* MnRhNiSi (space group F-43m): PBE ΔEf -0.4 eV atom⁻¹